Calculated properties

Q: What does DD-PBE0 on HSE06 geometries give for the Fᵢ–Ge_Si pair in low quartz (silicon(IV) oxide) (charge 0, spin 1/2, about C1 symmetry, nucleus: Ge with 4 O at 1.72 to 1.97 Å and 1 F at 1.82 Å, part of the defect, 1.97 Å from the atom with the most spin) (remark: HSE06, which gave the structure, may spread the hole too far)?
A: The ⁷³Ge quadrupolar coupling constant is -39.1 MHz and the ∫(ρ↑ − ρ↓) dV over the atom's Voronoi cell is -0.012 electrons.

Q: What does DFT-HSE06 give for Ge on N's site in β-Si3N4 (P63/m) (charge 0, spin 1/2, on the N site with 3 Si at a mean 1.73 Å, about C3h symmetry, nucleus: Ge with 3 Si at 2.14 Å, part of the defect and with the most spin) (remark: this charge is never the stable one)?
A: The ⁷³Ge quadrupolar coupling constant is -109 MHz, the asymmetry parameter η is 0.00, the ∫(ρ↑ − ρ↓) dV over the atom's Voronoi cell is 0.539 electrons, the integrated s spin density inside the atomic PAW sphere is 0.014 electrons, the local p-channel spin population (PAW-sphere projection) is 0.332 electrons and the d-orbital spin population in the atom's PAW sphere is -0.004 electrons.

Q: What does DD-PBE0 on HSE06 geometries give for V_Ge in rutile germanium oxide (charge 0, spin 1, about Cs symmetry, nucleus: Ge with 6 O at 1.78 to 2.13 Å, 2.83 Å from the atom with the most spin) (remark: a lower, rearranged state exists; the state is in doubt; the ground state is unsure; the sign means little, as η is near 1)?
A: The ⁷³Ge quadrupolar coupling constant is 20.1 MHz.

Q: What does PBEsol on HSE06 geometries give for the V_C–Ge_Si pair in 4H-carborundum (4H polytype, charge +1, spin 1/2, on the hexagonal site of Si and the quasi-cubic site of C, about Cs symmetry, nucleus: Ge with 3 C at 1.95 to 2.01 Å, part of the defect, 3.12 Å from the atom with the most spin)?
A: The ⁷³Ge quadrupolar coupling constant is -39.9 MHz and the ∫(ρ↑ − ρ↓) dV over the atom's Voronoi cell is 0.136 electrons.